DFT results

CdHgSe2 (No. 160) / GGA-PBEsol / structural energy difference relative to the P4/mmm form: -95.56 meV per atom
Ca2ZrTiO6 (Amm2) / revPBE (remark: doubtful: it includes the strain energy of another functional's geometry) / structural energy difference relative to the P4/mmm form: -50.49 meV per atom
Ba2ZrTiO6 (No. 25) / WC (remark: doubtful: it includes the strain energy of another functional's geometry) / structural energy difference relative to the P4/mmm form: 0.01 meV per atom
Sr2PbTiO6 (No. 87) / rSCAN (remark: doubtful: it includes the strain energy of another functional's geometry) / structural energy difference relative to the P4/mmm form: -74.64 meV per atom
Sr2ZrTiO6 (No. 87) / MACE-MPA-0 (machine-learned potential) / structural energy difference relative to the P4/mmm form: -28.21 meV per atom
NiCu (No. 65) / r²SCAN (remark: doubtful: it includes the strain energy of another functional's geometry) / structural energy difference relative to the P4/mmm form: 13.37 meV per atom
KLaSn2O6 (No. 123), started as Cm / GGA-PBE (remark: doubtful: it includes the strain energy of another functional's geometry) / structural energy difference relative to the P4/mmm form: -0.03 meV per atom
Mg3ZnO4 (No. 166) / rigid-ion Morse (force field) / structural energy difference relative to the P4/mmm form: -1.00 meV per atom
Sr2SnTiO6 (No. 225) / GGA-PBEsol / structural energy difference relative to the P4/mmm form: -11.75 meV per atom
RuPd (Pm-3m) / SevenNet-0 (machine-learned potential) / structural energy difference relative to the P4/mmm form: 230.3 meV per atom
Pb2ZrTiO6 (I4mm) / SevenNet-l3i5 (machine-learned potential) / structural energy difference relative to the P4/mmm form: -46.40 meV per atom
Ba2ZrHfO6 (P4/mmm), started as Pmmm / SCAN / structural energy difference relative to the P4/mmm form: 0.00 meV per atom
Sr2ZrNbO6 (No. 123), started as P4mm / GGA-PBE (remark: doubtful: it includes the strain energy of another functional's geometry) / structural energy difference relative to the P4/mmm form: -0.01 meV per atom